Calculated properties

the gas-phase reaction Ti(tBu)(NMe2)3 → TiH(NMe2)3 + Me2C=CH2 was studied in ωB97M(2)//PBE0-D3(BJ) (remark: not checked against measurements), where its reaction enthalpy at 298 K equals 93.1 kJ/mol.
Within LAK on r²SCAN geometries, a Zn atom (bonded to 4 O at 1.92 to 2.05 Å) (the higher in coupling of 2 such) in indium zinc oxide (amorphous, 1 In per 1 Zn) (defect-free, melt-quenched sample 2) (remark: such values missed their lab check; a learned potential made the glass) is found to have a quadrupole coupling C_Q of ⁶⁷Zn of 24.2 MHz.
Within PBE0-D3(BJ)//ωB97X-D3(BJ), the reaction ZrF(g) + e⁻ → Zr⁺(g) + F⁻(g) + e⁻ (remark: not checked against measurements; a ground state's spin is unsure; an atom's spin-orbit lowering may be too small) is found to have a thermochemical threshold energy at 0 K of 9.38 eV.
Within r²SCAN+rVV10, I2/Cu(111), clean surface (coverage 1.14 per nm², reacted: split into 2 × I (on Cu), 1 I-I bond opened) is found to have a net Bader charge on the adsorbate's original atoms of -0.61 e and a work function change on adsorption of -0.20 eV.
Within RPBE ΔSCF on r²SCAN+rVV10 geometries, a surface Ir atom (bonded to 9 Ir, and to Si of the adsorbate; level with the adsorbate-free surface's top heavy atom; one of 2 alike) beside the adsorbed product of the step SiH2Cl* → SiH2* + Cl* (earlier: SiH2Cl2 dissociates at its bond to Cl) on adsorbate-free Ir (111) facet (coverage 0.98 × 10¹⁴ cm⁻²) (remark: its lab check passed, but had no case like this; one H had left the Si atom beforehand, which the equation doesn't show; the product may have lower forms) is found to have a core-level Ir 4f7/2 binding energy (from the Fermi level, calibrated to one measured line) of 60.38 eV and a core-level Ir 4f7/2 binding-energy shift (relative to the substrate's own line) of -0.43 eV.
the Σ53 (720)[001] symmetric tilt grain boundary in fcc Al was studied in r2SCAN (remark: not checked against measurements), where its work of separation to the crystal's plain, relaxed faces equals 1.62 J/m² and its work of cleaving the perfect crystal on the boundary's planes equals 2.31 J/m².
An In atom (bonded to 5 O; 2.75 Å from the defect) at an O vacancy holding one H (charge +1; as H on metal; the missing O was bonded to 2 In and 2 Ga; nearest metals Ga at 1.9 Å, In at 2.2 Å, Ga at 2.6 Å, In at 2.8 Å and In at 3.5 Å) in amorphous phase of InGaZnO₄ (270 K/ps quench) was studied in HSE06 on r²SCAN geometries (remark: such values missed their lab check, which had only other elements; a learned potential made the glass), where its quadrupole coupling C_Q of ¹¹⁵In equals 256 MHz.
N on O's site in a stack of orthorhombic Hf0.5Zr0.5O2 between W(001) electrodes (1.8 Å from the electrode's outer plane at interface 2, at a site bonded to 1 W + 2 Zr, 7.5×10¹³ per cm²) was studied in HSE06 (remark: one site in one model), where its number of Bader electrons that the electrode gains from the defect equals -0.22 and its Bader charge of the N atom equals -1.57 e.
Within r2SCAN, an O atom (bonded to 1 In, 1 Ga and 2 Zn; 3.23 Å from the defect) at an O vacancy holding one H (charge +1; as H on metal; the missing O was bonded to 1 Ga and 3 Zn; nearest metals Ga at 1.7 Å, Zn at 2.1 Å, Zn at 2.4 Å, Zn at 2.8 Å and Zn at 3.3 Å) in a-InGaZnO (In:Ga:Zn = 1:3:6) (remark: not checked against measurements; a learned potential made the glass; without the cell's charged background, about 0.2 eV higher per unit of positive charge; with the core hole its sign may differ) is found to have an initial-state O 1s binding-energy shift (relative to its element's mean in the defect-free film) of 0.12 eV and an initial-state O 1s binding-energy shift (relative to the same atom without the defect) of 0.18 eV.
Within transition-state theory on HSE06-D3(BJ)//r²SCAN+rVV10, the reaction O-H* + HfI4 → O-HfI3* + HI (first ligand exchange) on α-cristobalite SiO₂(101) with 4.9 single Si-OH groups per nm² (surface cell area 1.63 nm²) (remark: r2SCAN+rVV10 missed its lab check on barriers; a lower path may exist; the products lie above the transition state) is found to have a log10 of the rate constant of crossing the barrier in s⁻¹ (from the adsorbed state, 100 °C) of 7.2, a log10 of the rate constant of crossing the barrier in s⁻¹ (from the adsorbed state, 200 °C) of 8.2, a log10 of the rate constant of crossing the barrier in s⁻¹ (from the adsorbed state, 300 °C) of 8.9 and a log10 of the rate constant of crossing the barrier in s⁻¹ (from the adsorbed state, 400 °C) of 9.3.
Within PBEsol, molybdenum in Im3̄m, cubic (under uniaxial tension along [211], all other stress components relaxed) is found to have a true tensile stress (at 15% tensile strain) of 26.4 GPa, a true tensile stress (at 17.5% tensile strain) of 28.1 GPa, a true tensile stress (at 19.1% tensile strain) of 28.5 GPa, a true tensile stress (at 20% tensile strain) of 28.3 GPa, a true tensile stress (at 21.2% tensile strain) of 27.5 GPa and a true tensile stress (at 22.5% tensile strain) of 24.8 GPa.
gaseous W(SiMe3)F5 (name: pentafluoro(trimethylsilyl)tungsten) was studied in binary-encounter-Bethe (BEB) theory on Hartree-Fock orbitals with an ωB97M-V threshold (remark: not checked against measurements; Hartree-Fock's electronic state may differ from DFT's), where its electron-impact ionization rate coefficient (Maxwellian electrons, kT = 2 eV) equals 1.8e-16 m³/s, its electron-impact ionization rate coefficient (Maxwellian electrons, kT = 3 eV) equals 1.8e-15 m³/s, its electron-impact ionization rate coefficient (Maxwellian electrons, kT = 5 eV) equals 1.5e-14 m³/s and its electron-impact ionization rate coefficient (Maxwellian electrons, kT = 10 eV) equals 9.6e-14 m³/s.
platinum in Fm3̄m, cubic (shear plane (111), shear direction [112̄], remaining stresses zero) was studied in r2SCAN (remark: a lower, probably false magnetic state was set aside; run without spin, though a magnetic state lies lower at the highest stress), where its distance between the Pt-Pt neighbours that the load stretches most (at 0% shear strain) equals 2.786 Å, its distance between the Pt-Pt neighbours that the load stretches most (at 1.4% shear strain) equals 2.805 Å, its distance between the Pt-Pt neighbours that the load stretches most (at 2.4% shear strain) equals 2.822 Å, its distance between the Pt-Pt neighbours that the load stretches most (at 3% shear strain) equals 2.831 Å, its distance between the Pt-Pt neighbours that the load stretches most (at 3.5% shear strain) equals 2.840 Å and its distance between the Pt-Pt neighbours that the load stretches most (at 4.4% shear strain) equals 2.855 Å.
Within PBEsol, a self-supporting film (orientation (100), thickness 1.73 nm) of cobalt in Fm3̄m, cubic (thickness of 10 atomic planes) is found to have a largest atomic magnetic moment of 1.81 μB, a lowest atomic magnetic moment (negative if opposed to the largest) of 1.59 μB and a net sum of the atomic magnetic moments (per 10-atom cell) of 16.48 μB.
Within scalar-relativistic r²SCAN, a single gas-phase pair of neutral Kr and Lu atoms (lowest-energy state found, μ > 0 for Lu(δ+) polarity) is found to have a dipole moment (1.4 Å apart) of 0.06 D, a dipole moment (1.5 Å apart) of -0.10 D, a dipole moment (1.6 Å apart) of -0.47 D, a dipole moment (1.8 Å apart) of -1.56 D, a dipole moment (2 Å apart) of -2.70 D and a dipole moment (2.2 Å apart) of -3.50 D.
The reaction Si2H5* → SiH2* + SiH3* (decomposition of an adsorbed fragment; the group's SiH3 moves to a surface Si atom that is three or more bonds from its site, and its Si atom bonds to a surface Si atom that is two bonds from its site) at the two atoms of one dimer (Si-Si2H5 and Si-H) on otherwise clean Si(001)-(2×1) surface (surface cell area 2.36 nm²) was studied in RPBE//r²SCAN+rVV10 (remark: r2SCAN+rVV10 missed its lab check on barriers; a state with two lone dangling bonds may have a lower, spin-polarized form; other bonds change too), where its activation barrier equals 1.65 eV and its reverse barrier equals 2.00 eV.
Within LAK, hcp Zn in P63/mmc (remark: not checked against measurements) is found to have a ballistic conductance per area (across the (0001) plane) of 0.818 ×10¹⁵ S/m², a ballistic conductance per area (across the (10-10) plane) of 0.680 ×10¹⁵ S/m², a ballistic conductance per area (across the (11-20) plane) of 0.723 ×10¹⁵ S/m², a ballistic conductance per area (across the (10-11) plane) of 0.736 ×10¹⁵ S/m² and a ballistic conductance per area (mean over all planes) of 0.766 ×10¹⁵ S/m².
Within HSE06, an As interstitial defect in 3C-silicon carbide (remark: a lower state may be missing; a further charge may be stable; this method missed its lab check) is found to have a lowest stable charge of 0.00 e.
Interstitial Cu in ZrO2 in Pca21 was studied in DD-RSH-CAM (remark: a lower state may be missing; the carriers may be the host's own; this method missed its lab check on levels), where its zero phonon line (hole capture at charge +1) equals 3.60 eV, its relaxation energy (hole capture at charge +1) equals 1.45 eV, its mean phonon energy (hole capture at charge +1) equals 65 meV, its lower bound on the Huang Rhys factor (hole capture at charge +1) equals 22.4, its classical barrier to nonradiative capture (hole capture at charge +1) equals 0.79 eV and its emission peak if radiative (hole capture at charge +1) equals 2.14 eV.
Within r²SCAN ΔSCF on r²SCAN+rVV10 geometries, a C atom (bonded to 3 H and Si; one of 3 alike) of intact adsorbed trimethyl(pyrrolidino)silane on Ru(0001) surface with a 1/4 ML p(2×2) oxygen adlayer in hcp hollow sites (coverage 0.99 × 10¹⁴ cm⁻²) (remark: not checked against measurements; the hole is probably overscreened in this small cell; a charge-transfer final state, so the main line may lie higher) is found to have a core-level C 1s binding-energy shift (relative to C bonded to 3 H and Si in gaseous SiMe3(NC4H8), after adding the adsorbate-free surface's work function) of 0.39 eV and a final-state (screening) part of the C 1s shift (relative to C bonded to 3 H and Si in gaseous SiMe3(NC4H8), after adding the adsorbate-free surface's work function) of -0.99 eV.
The reaction P(SiH3)3(g) + Cl* → P(SiH3)2* + SiH3Cl(g) (exchange with a surface group; the two bonds swap partners) at a surface Ge atom next to Si on Cl-covered Si(001)-2×1 (surface cell area 2.36 nm²) was studied in ωB97M-V//r²SCAN+rVV10 with a CCSD(T) cluster correction (remark: not checked against measurements; includes a rearrangement after desorption), where its desorption energy of the gaseous product equals -0.14 eV.
Within r²SCAN-D4//ωB97X-D3(BJ), the gas-phase dissociation Se(OH)(OiPr) → Se(OiPr) + OH (remark: not checked against measurements) is found to have a bond dissociation energy at 0 K of 2.76 eV.
Within r²SCAN+rVV10, a surface O atom (bonded to 2 Al, and to Al of the adsorbate; level with the adsorbate-free surface's top heavy atom) beside the adsorbed product of the step O-H* + AlCl3 → O-AlCl2* + HCl on hydroxylated (0001) surface of α-Al₂O₃ with a bridging OH density of 15.3 nm⁻² (coverage 0.73 × 10¹⁴ cm⁻²) (remark: the product may have lower forms) is found to have a shortest bond length O-Al of 1.79 Å, a longest bond length O-Al of 1.89 Å and a bond length O-Al (to the adsorbate) of 1.73 Å.
An O atom (bonded to 2 Ga and 1 Zn; to 1 In, 1 Ga and 1 Zn without the defect; 1.89 Å from the defect) at an O vacancy holding one H (charge -1; as H on metal; the missing O was bonded to 2 Ga and 1 Zn; nearest metals Ga at 1.7 Å, Ga at 1.9 Å, Zn at 2.4 Å, Ga at 2.6 Å and Ga at 3.7 Å) in a-InGaZnO (In:Ga:Zn = 2:1:1) was studied in HSE06 on r²SCAN geometries (remark: such values missed their lab check; a learned potential made the glass; the structure isn't a minimum in HSE06; metals trap two of the electrons, and in HSE06 such forms are almost never as stable as charge +1), where its quadrupole coupling C_Q of ¹⁷O equals -3.52 MHz.